First-principles data

CaCoSn (space group P4/nmm) by r2SCAN+rVV10 -> N(E) within ~0.2 eV of EF 0.569 states/eV per atom, DOS spin polarization near EF -14.91 %, largest local spin magnetic moment μ_spin 1.657 μB
trirutile-type MgBi2O6 by AM05 -> volume per atom 13 Å³/atom
Ga3Al2P4N (space group R3m) by DFT (r2SCAN) -> density 3.585 g/cm^3, mean distance to the closest neighbouring atom 2.239 Å, a 3.745 Å, c 45.89 Å, mean distance d_avg of the 4 nearest atoms from the N site 2.157 Å
Ga4N3As (space group P3m1), +1.5% uniaxial strain along [1-100] by MVS -> computed VBM–CBM gap 0.0 eV
NiRu2Al3 (space group P-3m1) by rSCAN -> N(E) within ~0.2 eV of EF 0.220 states/eV per atom
PdRhIn2 (space group P4/mmm) by HISS -> N(E) within ~0.2 eV of EF 0.359 states/eV per atom, average Fermi velocity 6.644 10⁵ m/s
Y2ZnGa (space group Amm2) by rev-vdW-DF2 -> computed VBM–CBM gap 0.0 eV
NiAlSb (space group F-43m) by DFT-PBEsol -> enthalpy of formation -0.4 eV atom⁻¹